Computed values

monoclinic TiMo<sub>3</sub>S<sub>7</sub>Se (space group No. 6), Te-on-S substitution (site 6 of 7), 1 out of 28 by r2SCAN+D3(BJ)-ATM → ΔE<sub>sub</sub> 1.41 eV
Sr3LaTaAl3O12 (space group Amm2), Ga substituting for Al (site 2 of 2), 1 in 6 by TM (remark: doubtful: it includes the strain energy of another functional's geometry) → ΔE<sub>sub</sub> 3.16 eV